First-principles data

Li3Si (space group Cmmm) | GGA-PBE | volume 16 Å³ per atom